When monoclinic TiBiBO5 [P21/c, #14] is calculated with r²SCAN, the magnetic moment is 0.0 μB/atom.
When trigonal Ga3Mg2Li [P-3m1, #164] is calculated with r²SCAN, the bandwidth of hyperbolic dispersion is 0.18 eV, the CIELAB chroma C*_ab is 5, the L* is 92, the a* (redness/greenness) is -3, the b* value is 4 and the minimum plasma frequency over polarization directions is 5.63 eV.
We ran r2SCAN+rVV10 on Cs2UCl6 [P-3m1] (remark: the magnetic order is undecided) and found that its max. atomic moment is 1.87 μ_B, its volume magnetization μ_0M is 0.08 T and its magnetic energy difference ΔE = E_other − E_FM (lowest-energy other order) is 0.0 meV per magnetic atom.
We ran r2SCAN, averaged at 300 K on monoclinic ScSbO4 [P2/c, #13] and found that its ⟨m_h*⟩ is 3.04 m₀.
We ran r²SCAN on monoclinic AlBS4 [C2/m, #12] and found that its V/N is 17 Å³/atom.
When monoclinic CdAgTlSe2 [P2/m, #10] is calculated with r²SCAN, the high-frequency dielectric constant is 9.24.
When monoclinic Rh3HoO6 [C2/m, #12] is calculated with r²SCAN (remark: 4f levels left out), the computed smallest valence-to-conduction band separation at the same k-point is 1.91 eV.
We ran an independent-particle absorption spectrum (r2SCAN, shifted to HSE06's gap) on Mg2WMo2O8 [Cmc21] and found that its Δn at 589 nm is 0.772, its index of refraction at 589 nm is 2.63 and its computed offset of the absorption edge above E_g is 0.02 eV.